DFT results

## K2HgCl4 (C2/m)
r²SCAN results
lowest optical phonon at the zone centre (negative if imaginary): 32.92 cm⁻¹

## baddeleyite-type titanium(IV) oxide (P2$_1$/c, no. 14)
HSE results
remark: doubtful
mean electron effective mass: 2.08 m_e
experiment: TiO2 (anatase, I41/amd): electron mass 1 m_e (single crystal)

## Pd$_5$Mn$_2$Sb (I4/mmm, no. 139)
vdW-DF-cx results
remark: not the ground state
density of states within about 0.2 eV of the Fermi level: 0.523 states/eV per atom
spin polarisation near the Fermi level: -2.86 %
largest spin moment on one atom: 3.736 μB

## Sn$_7$S$_5$Se$_2$ (C2/m, no. 12), on the lattice of Cd7S5Se2
r²SCAN results
calculated band gap: 0.00 eV

## Pt$_2$AuSn$_4$ (R-3m, no. 166)
HSE results
remark: doubtful: it includes the strain energy of another functional's geometry
formation energy: -0.48 eV/atom

## WInOBr4 (C2/m), -3% biaxial strain in the (100) plane
r2SCAN+rVV10 results
density of states within about 0.2 eV of the Fermi level: 0.785 states/eV per atom

## Fe$_2$RuMn$_3$Ni$_2$ (R3m, no. 160)
r²SCAN results
remark: doubtful
volume: 12.9 Å³/atom

## C$_{14}$H$_{16}$Ag$_2$N$_6$O$_8$ (P-1, no. 2)
evGW@r2SCAN results
calculated band gap: 6.12 eV

## C$_{18}$H$_8$N$_4$S$_2$ (C2/m, no. 12), at 1 GPa
TASK results
calculated smallest direct gap: 0.863 eV

## Co$_4$Zn$_3$Sn (I4/mmm, no. 139)
LDA results
volume: 11.7 Å³/atom

## Cs$_2$NaTiCl$_6$ (Fm-3m, no. 225), at 1.5 GPa
GGA-PBEsol results
remark: doubtful: the average over energy may be far from the value at the Fermi level itself, and can even change the other way
density of states within about 0.2 eV of the Fermi level: 0.703 states/eV per atom

## Y$_2$MnNi$_4$As$_3$ (P-4m2, no. 115)
GGA-PBEsol results
density of states within about 0.2 eV of the Fermi level: 0.646 states/eV per atom
spin polarisation near the Fermi level: 2.60 %
largest spin moment on one atom: 3.127 μB